First-principles data

Formula; Symmetry; System; Theory; Remark; Result
NbSr2Li3N4(011); Pnnm; Li termination above Li and N; r2SCAN; -; specific surface energy 0.61 J m-2
ordered Hg0.5Cd0.5Te; P-4m2; substitutional F on the Te site (F_Te); r2SCAN+rVV10 with HSE06 band edges; further charges may be stable; "(+/-) charge transition level above the VBM 0.68 eV; (+/-) charge transition level below the CBM 0.04 eV"
Mn2SrAs2(103); I4/mmm; Mn termination above As; r2SCAN; -; displacement of surface manganese atoms away from the middle of the slab -0.10 Å
InPt4Gd(110); F-43m; half a layer of Pt termination above GdPt2In; r2SCAN; -; workfunction 4.12 eV
IrNb3; Pm-3n; iridium–niobium anti-site defect pair, charge: 0; r2SCAN; -; antisite pair formation energy (nearby sites) 1.66 eV
TaBi3O7(001); C222_1; O termination above O and BiTa, from the bulk band edges; HSE06; -; IP 6.31 eV
orthorhombic lanthanum yttrium oxide; -; substitutional F on the O site (F_O), 8d site (0.19, 0.57, 0.69); r2SCAN with HSE06 band edges; further charges may be stable; "number of unpaired electrons (q = +1) 0.00; number of unpaired electrons (q = 0) 1; number of unpaired electrons (q = -1) 0.00"
skutterudite Co2Ge3S3(11-20); -; Ge2S2 termination above Co4Ge2S2, from the bulk band edges; HSE06; -; IP 4.95 eV